{"formula": "unmodified gold (111)", "case": "ordered monolayer of the amine C6H7N (R-NH2 → RNH2*, R = phenyl), 4.58 molecules per nm², 2 per cell", "xc": "rev-vdW-DF2", "remark": "not checked against measurements; without the herringbone reconstruction", "work function of the uncoated surface [eV]": 5.48}